DFT results

r2SCAN with independent particles and G0W0's gap, at 589 nm gives Mg2CdTe3 [Cc] a birefringence at 589 nm, if that lies below the direct gap of 0.009 and a refractive index at 589 nm, if that lies below the direct gap of 2.43.
r2SCAN with independent particles and HSE06's gap, at 589 nm predicts that TaTiGaO₆ [P4₂nm, no. 102] has a birefringence at 589 nm, if that lies below the direct gap of 0.136 and a refractive index at 589 nm, if that lies below the direct gap of 2.28.
r2SCAN+U with independent particles and r2SCAN+U's gap, at 589 nm predicts that gadolinium orthovanadate [I4₁/amd, no. 141] has a birefringence at 589 nm, if that lies below the direct gap of 0.209 and a refractive index at 589 nm, if that lies below the direct gap of 2.25.
r2SCAN+rVV10 with independent particles and HSE06's gap, at 589 nm predicts that Rb2LiNbSe4 [Fddd] has a birefringence at 589 nm, if that lies below the direct gap of 0.140 and a refractive index at 589 nm, if that lies below the direct gap of 2.38.
r2SCAN with independent particles and HSE06's gap, at 589 nm gives yttrium heptatantalate [P6̄c2, no. 188] a birefringence at 589 nm, if that lies below the direct gap of 0.070 and a refractive index at 589 nm, if that lies below the direct gap of 2.20.
r2SCAN with independent particles and HSE06's gap, at 589 nm predicts that Rb₂Sb₄S₇ [P1̄, no. 2] has a birefringence at 589 nm, if that lies below the direct gap of 0.499 and a refractive index at 589 nm, if that lies below the direct gap of 2.86.
r2SCAN+rVV10 with independent particles and HSE06's gap, at 589 nm gives ZnMgTe₂ [P4̄m2, no. 115] a birefringence at 589 nm, if that lies below the direct gap of 0.015 and a refractive index at 589 nm, if that lies below the direct gap of 2.69.
r2SCAN with independent particles and HSE06's gap, at 589 nm predicts that hexagonal lanthanum sesquioxide [P3̄m1, no. 164] has a birefringence at 589 nm, if that lies below the direct gap of 0.026 and a refractive index at 589 nm, if that lies below the direct gap of 2.08.
r2SCAN with independent particles and HSE06's gap, at 589 nm predicts that Ba2WO5 [Pnma] has a birefringence at 589 nm, if that lies below the direct gap of 0.040 and a refractive index at 589 nm, if that lies below the direct gap of 2.11.
r2SCAN with independent particles and HSE06's gap, at 589 nm predicts that Al₃ScN₄ [Pmn2₁, no. 31] has a birefringence at 589 nm, if that lies below the direct gap of 0.018 and a refractive index at 589 nm, if that lies below the direct gap of 2.17.
r2SCAN+rVV10 with independent particles and HSE06's gap, at 589 nm gives BeLi₂SiS₄ [Pc, no. 7] a birefringence at 589 nm, if that lies below the direct gap of 0.016 and a refractive index at 589 nm, if that lies below the direct gap of 2.17.
r2SCAN with independent particles and HSE06's gap, at 589 nm gives Al2Mo3O12 [Pbcn] a birefringence at 589 nm, if that lies below the direct gap of 0.008 and a refractive index at 589 nm, if that lies below the direct gap of 1.93.
r2SCAN with independent particles and HSE06's gap, at 589 nm predicts that MgGe₂O₅ [Pbam, no. 55] has a birefringence at 589 nm, if that lies below the direct gap of 0.043 and a refractive index at 589 nm, if that lies below the direct gap of 1.84.
r2SCAN with independent particles and HSE06's gap, at 589 nm gives Ag₂BaGeS₄ [I4̄2m, no. 121] a birefringence at 589 nm, if that lies below the direct gap of 0.205 and a refractive index at 589 nm, if that lies below the direct gap of 2.54.
r2SCAN+U with independent particles and r2SCAN+U's gap, at 589 nm predicts that CrLaO₄Cl [P2₁/c, no. 14] has a birefringence at 589 nm, if that lies below the direct gap of 0.127 and a refractive index at 589 nm, if that lies below the direct gap of 2.38.
r2SCAN with independent particles and G0W0's gap, at 589 nm predicts that Cd₄MgSe₅ [I4̄, no. 82] has a birefringence at 589 nm, if that lies below the direct gap of 0.002 and a refractive index at 589 nm, if that lies below the direct gap of 2.54.